Compound & Symmetry & Method & Result \\
\hline
Mn2NiLaN3 & Immm, no. 71 & r2SCAN & net spin moment 0.0 Bohr magnetons per atom \\
Mg3NiPd12B2 & R3m & PBEsol & formation energy -0.5 eV atom⁻¹ \\
Fe2SBr2 & F222, no. 22 & r2SCAN+rVV10 & site magnetic moment (max.) 3.23 μ_B; μ_0M 0.00 T; E(lowest non-FM order) − E(FM) -164 meV per magnetic atom \\
Sr2Mg3O5 & Pmmn & r2SCAN & net spin moment 0.0 Bohr magnetons per atom \\